Calculated properties

cubic InZnAu (F-43m, No. 216) was studied in r²SCAN, where its unscreened Drude plasma frequency ħω_p equals 8.58 eV, its position of the lowest plasmon resonance equals 8.52 eV, its −ε_1/ε_2 at 633 nm equals 1.9, its solar energy absorption of an opaque layer equals 20 %, its VLT (10 nm film) equals 35 % and its mean imaginary part of the interband dielectric function from 800 to 2500 nm equals 22.

trigonal Mg2BaRb3H9 (P-3m1, No. 164) was studied in r²SCAN shifted to the HSE06 gap, where its refractive index for 589 nm light polarised normal to the c axis equals 1.82 and its refractive index at 589 nm for light polarized along c equals 1.84.

Within r²SCAN+rVV10, orthorhombic Sc2CaTe4 (Imma, No. 74) is found to have a cell volume per atom of 31 Å³/atom.

tetragonal IrRh3Ca2P4 (P-4m2, No. 115) was studied in HSE, where its theoretical fundamental gap including spin–orbit effects equals 0.00 eV.

Within HSE, cubic Th6NiCl15 (Im-3m, No. 229) is found to have a theoretical smallest valence-to-conduction band separation at the same k-point of 0.54 eV.

Within r²SCAN shifted to the HSE06 gap + SOC, cubic AlTlRb2F6 (Fm-3m, No. 225) is found to have a refractive index n (λ → ∞) of 1.55, an ion-clamped dielectric constant of 2.41, an index of refraction at 589 nm of 1.57, a V-number of 44, an absorption threshold for vertical transitions at α = 1 μm⁻¹ of 6.25 eV and a theoretical absorption onset relative to the band gap of 0.16 eV.

CaLaIn2 (Fm-3m) was studied in r²SCAN, where its unscreened plasma frequency equals 4.67 eV, its rms band velocity at the Fermi level equals 6.42 ×10⁵ m/s and its product of electrical resistivity ρ and carrier mean free path λ equals 15.1 ×10⁻¹⁶ Ω m².

Within HSE, monoclinic CuBaP2 (P2/m, No. 10) is found to have a theoretical energy band gap of 0.0 eV.

Within r²SCAN, tetragonal ZnTiZr2N (P4/mmm, No. 123) is found to have an interband ε_2 at 3 eV of 16 and an interband ε_2 at 5 eV of 6.4.

Within r²SCAN, Zr6ON2 (Pnnm) is found to have a ρλ figure of merit along the worst transport axis of 36.0 ×10⁻¹⁶ Ω m².

orthorhombic Bi2AlY5 (Pbam, No. 55) was studied in r²SCAN+rVV10, where its average Y Bader charge equals 1.27 e, its average Al Bader charge equals -2.26 e and its average Bi Bader charge equals -2.05 e.

Within r²SCAN, tetragonal In2Rh4Mg2B (I4/mmm, No. 139) (remark: metallic, and in good metals electrons carry most of the heat) is found to have a Pugh's ratio B/G of 2.48, a longitudinal wave speed c_L of 5.05 km s⁻¹, a transverse sound velocity of 2.59 km s⁻¹, an average sound speed v_avg of 2.90 km s⁻¹, a Θ_D of 349 K and a theoretical minimum κ_L of 0.93 W m-1 K-1.